DFT results

Ca4LaB3O10 (space group No. 8), S replacing O (site 2 of 6), 1 out of 20 by SCAN+rVV10 (remark: doubtful: it includes the strain energy of another functional's geometry) -> substitution energy E_sub 4.0 eV
ScAlO3 perovskite (space group Pnma), Li substituting for Sc, 1 in 8 by HSE06 -> substitution energy E_sub 9.3 eV
In3GaAs2Sb2 (space group No. 25), Sn replacing Sb, 1 out of 8 by r²SCAN+D3(BJ)-ATM+SOC (remark: doubtful: it includes the strain energy of another functional's geometry) -> substitution energy E_sub 0.9 eV
L12 Fe3Ga (space group No. 221), Ir replacing Ga, 1 out of 8 by r²SCAN -> substitution energy E_sub 1.0 eV
rocksalt titanium carbide (space group No. 225), Re replacing Ti, 1 out of 16 by rev-vdW-DF2 (remark: doubtful: it includes the strain energy of another functional's geometry) -> substitution energy E_sub 2.0 eV
La4AgZn2Al (space group No. 166), Ga replacing Al, 1 out of 4 by SOGGA (remark: doubtful: it includes the strain energy of another functional's geometry) -> substitution energy E_sub -0.5 eV
Ba2Sn3S8 (space group No. 12), Se replacing S (site 2 of 3), 1 out of 16 by PBEsol+D3 (remark: doubtful: it includes the strain energy of another functional's geometry) -> substitution energy E_sub 0.3 eV
Cs3FeBr5 (space group No. 140), Se replacing Br (next to 1 Fe), 1 out of 20 by PET-OMat-S (machine-learned potential) -> substitution energy E_sub 1.2 eV
IGZO (InGaZnO4) (space group No. 160), Ge replacing Zn, 1 out of 4 by AM05 (remark: doubtful: it includes the strain energy of another functional's geometry) -> substitution energy E_sub 1.7 eV
La2Pt3AgSn4 (space group No. 115), Ge replacing Sn (site 2 of 3), 1 out of 16 by PBEsol -> substitution energy E_sub 0.0 eV
ZrTa2Pt2Se10 (space group P3m1), Sb substituting for Pt (site 2 of 2), 1 in 6 by LDA (remark: doubtful: it includes the strain energy of another functional's geometry) -> substitution energy E_sub 0.7 eV
CZTSe (Cu2ZnSnSe4) (space group No. 121), C replacing Se, 1 out of 16 by PBEsol -> substitution energy E_sub 3.8 eV
Nb4InC2P (space group No. 187), S replacing P, 1 out of 4 by SOGGA -> substitution energy E_sub -0.2 eV
Co7Al12 (space group No. 2), Ga replacing Al (site 4 of 6), 1 out of 24 by r²SCAN -> substitution energy E_sub 0.3 eV
wolframite-type gallium tantalate, Ca replacing Ga, 1 out of 4 by HSE06 (remark: doubtful: it includes the strain energy of another functional's geometry) -> substitution energy E_sub 0.6 eV
CaPd6Sn6 (space group No. 12), In replacing Sn (site 2 of 3), 1 out of 12 by PBEsol -> substitution energy E_sub 0.0 eV